orthorhombic BaSrZr2O6 [Cmmm] / r2SCAN / CBM effective mass: 0.53 m0
monoclinic YLaAl2O6 [P21/c] / PBEsol / CBM effective mass: 0.47 m0
orthorhombic SnCSi2O8 [Pmmm] / PBE / CBM effective mass: 0.26 m0
orthorhombic CuGaAsCl [I212121], at 8 gigapascals / PBE+D3(BJ) / CBM effective mass: 0.14 m0
tetragonal Zn4GeSiO8 [I-4] / PBEsol / CBM effective mass: 0.29 m0
cubic ordered Al0.25In0.75P [P-43m] / r2SCAN / CBM effective mass: 0.14 m0
tetragonal Pb2ZrTiO6 [P4/mmm] / PBEsol (remark: doubtful) / CBM effective mass: 0.27 m0
monoclinic In5AlP6 [Cm] / PBEsol / CBM effective mass: 0.08 m0
ordered AlSe0.5S0.5, free-standing 2D crystal / PBE / CBM effective mass: 0.54 m0
rhombohedral B2AsSb [R3m] / PBEsol / CBM effective mass: 0.30 m0
rhombohedral LuAgNF [R3m] / PBE+D3(BJ) / CBM effective mass: 0.44 m0
BaO6BrCl [Cc], +0.8% biaxial strain in the (010) plane / PBEsol (remark: doubtful) / CBM effective mass: 1.76 m0